Relaxed structures from a DFT study of Te on Se's site in free-standing monolayer PdSe2 (pentagonal)

They can include metastable forms and reference structures, such as a clean host or a free molecule. Learned potentials proposed many of the starting structures, and made any amorphous part.

A slab (Pd24Se47Te, charge -1, net moment 1 μB), relaxed in HSE06:
72
Lattice="17.0428 11.6918 0 -17.0428 11.6918 0 0 0 17" pbc="T T F"
Se -2.869 4.331 7.632
Se 2.854 4.324 7.628
Se -6.92 7.242 7.594
Se -1.262 7.241 7.611
Se 4.449 7.231 7.553
Se 10.135 7.233 7.586
Se -8.523 10.154 7.602
Se -2.867 10.167 7.617
Se 2.841 10.166 7.574
Se 8.528 10.157 7.555
Se -12.584 13.07 7.626
Se -6.91 13.081 7.593
Se -1.258 13.077 7.608
Se 4.438 13.086 7.573
Se 10.129 13.085 7.59
Se -8.514 15.998 7.579
Se -2.861 16.007 7.646
Se 2.838 16.011 7.643
Se 8.52 16.006 7.571
Se -1.271 1.414 7.691
Se 14.201 10.162 7.698
Se -1.25 18.896 7.668
Se 4.42 18.937 7.676
Se -14.212 10.172 7.823
Pd 5.077 3.624 8.338
Pd -9.133 6.54 8.333
Pd 7.912 6.543 8.302
Pd 2.226 6.562 8.314
Pd -6.305 9.471 8.345
Pd -0.636 9.476 8.332
Pd 5.062 9.468 8.291
Pd 10.733 9.466 8.336
Pd -9.122 12.388 8.341
Pd 2.216 12.389 8.317
Pd 7.906 12.387 8.297
Pd -6.305 15.312 8.344
Pd 5.064 15.309 8.334
Pd 10.73 15.32 8.336
Pd -0.645 3.659 8.379
Pd -3.485 6.559 8.362
Pd -11.971 9.465 8.432
Pd -3.478 12.394 8.359
Pd 13.542 12.404 8.39
Pd -0.635 15.3 8.37
Pd -3.483 18.231 8.386
Pd 2.205 18.219 8.429
Pd -14.786 12.42 8.518
Pd -0.65 21.106 8.512
Se 5.687 5.869 9.038
Se 1.594 8.791 9.035
Se 7.289 8.775 9.028
Se 5.683 11.701 9.03
Se 7.295 14.612 9.046
Se -4.107 2.949 9.109
Se 1.588 2.986 9.117
Se -5.704 5.859 9.084
Se 0 5.89 9.084
Se -9.724 8.765 9.101
Se -4.093 8.788 9.105
Se -11.334 11.716 9.108
Se -5.696 11.701 9.088
Se -0.005 11.702 9.068
Se 11.325 11.699 9.095
Se -9.736 14.624 9.073
Se -4.098 14.619 9.114
Se 1.59 14.603 9.074
Se -5.709 17.544 9.095
Se -0.026 17.518 9.146
Se 5.695 17.536 9.089
Se -4.113 20.462 9.13
Se 1.577 20.418 9.225
Te -0.054 0.042 9.447
